According to r2SCAN with a full core hole, an O atom (of a hydroxyl; neighbours Ga at 1.93 Å (which has 4 O), In at 2.35 Å (6 O); H at 0.975 Å; 0.97 Å from the defect) at interstitial H (charge +1; as a hydroxyl; nearest metals Ga at 2.4 Å, In at 2.6 Å, In at 2.8 Å, Zn at 2.9 Å and Ga at 3.1 Å) in amorphous InGaZnO4 (cooled at 270 K/ps) (1 eV broadening, energy scale calibrated to ZnO's measured peak) (remark: not checked against measurements; a learned potential made the glass) has an absorption cross-section at the only O K-edge peak of 1.96 Mb.